Computed values

Q: What does HSE06 hybrid DFT give for orthorhombic BaTm2NiO5 in #71 (remark: 4f levels left out)?
A: The calculated least direct gap is 4.15 eV.

Task: estimate the r2SCAN+rVV10 result for monoclinic C16H18FN in #5.
Answer: distance to the next valence band 0.10 eV

Q: What does r2SCAN meta-GGA give for tetragonal TiV5Au2 in #115?
A: The nearest neighbours (V–V) is 2.43 Å, the nearest neighbours (Ti–V) is 2.47 Å and the nearest neighbours (V–Au) is 2.73 Å.

Task: estimate the r2SCAN meta-GGA result for tetragonal BaYMg2 in #123.
Answer: mean Bader basin volume (Ba) 34.9 Å³, mean Bader basin volume (Y) 26.6 Å³ and mean Bader basin volume (Mg) 36.9 Å³